1. bare Ru(0001), reaction Ru(EtCp)2 → C14H17Ru* + H* (by C-H scission; Ru(EtCp)2 = bis(ethylcyclopentadienyl)ruthenium) at a full inhibitor layer of hexanethiol (bound by HexSH → C6H13S* + ½ H2; 5.7 per nm²), less one molecule per cell,, 1.57 nm² cell, gas at 10 Pa: transition-state theory on r²SCAN+rVV10 (remark: not checked against measurements; with estimated vibrations) Arrhenius activation energy referenced to the adsorbed state at 250 °C 1.15 eV, log10 of the frequency factor for reaction of the adsorbed molecule in s⁻¹ at 250 °C 12.8, decadic logarithm of the rate coefficient in s⁻¹ for reaction out of the adsorbed state at 250 °C 1.8, base-10 logarithm of the reverse rate coefficient in s⁻¹ at 250 °C 6.5, log10 of the reactive uptake coefficient at 250 °C -12.1